DFT results

crystal; system; functional; remark; segregation energy at the most stable site, relative to a substitutional site in bulk MoSi2 (negative = favorable segregation) [eV]
Si_Mo substitutional defect at the (103) symmetric [010]-tilt grain boundary in C11b MoSi2; one antisite atom per 0.99 nm²; RPBE; not checked against measurements; -1.25